At the HSE06 level, a complex of La-site Y and the H interstitial in hexagonal La2O3 (lowest formation energy configuration for each q) (remark: it may have changed its form; not checked against measurements) shows a change in defect formation energy at -2% biaxial strain in the (001) plane for charge state +1, with the Fermi level at the VBM of 1 meV.
At the HSE06 level, Al-site Fe in rhombohedral perovskite AlLaO3 (lowest formation energy configuration for each q) (remark: rough, as the host's stress is far from linear; the supercell may bias an open shell's anisotropy; it may have changed its form; not checked against measurements) shows an E_form(ε_biax = -2%) − E_form(ε_biax = 0), (001) plane, q = 0 of 260 meV.